[harmonic transition-state theory on rev-vdW-DF2] CH₃CH₂I(ads) → C₂H₅(ads) + I(ads) on Mo(110) at an O precoverage of 10.7 nm⁻², slab cell with a surface area of 1.12 nm² (remark: this method missed its lab check on clean surfaces' barriers; the layer has a lower arrangement that the search missed; the barrier may be too high, as the path starts above the reactants' lowest state; the layer rearranges into a higher form than its reference, and a lower one may exist; any barrier to entering the layer is left out): log10 of the reactive sticking coefficient at 300 °C, neglecting site blocking by the layer = -0.6
[harmonic transition-state theory on rev-vdW-DF2] the reaction (CH3)2NNH2* → CH3N(CH2)NH2* + H* on Ru(0001) precovered with 5.9 Cl per nm², 1.02 nm² cell (remark: this method missed its lab check on clean surfaces' barriers; any barrier to entering the layer is left out; may be too fast, as any rise to the separated fragments isn't counted): log10 of the reactive sticking coefficient at 300 °C, neglecting site blocking by the layer = 0.0
[harmonic transition-state theory on rev-vdW-DF2] the reaction H2O2* → OOH* + H* on Ir(111) precovered with 1.9 (Cp) per nm², 1.61 nm² cell (remark: this method missed its lab check on clean surfaces' barriers; the layer has a lower arrangement that the search missed; any barrier to entering the layer is left out): log10 of the reactive sticking coefficient at 300 °C, neglecting site blocking by the layer = -0.2
[harmonic transition-state theory on r2SCAN+rVV10//rev-vdW-DF2] reaction Rh(acac)(cod)* → Rh(CH3C(O)CHC(CH2)O)(cod)* + H* on Rh(211) precovered with 7.9 NH per nm², 1.78 nm² cell, acac: acetylacetonate, cod: 1,5-cyclooctadiene (remark: the same calculation in rev-vdW-DF2 missed its lab check on clean surfaces' barriers; any barrier to entering the layer is left out; the slab's lower magnetic state isn't used; may be too fast, as any rise to the separated fragments isn't counted): log10 of the reactive sticking coefficient at 300 °C, neglecting site blocking by the layer = -1.4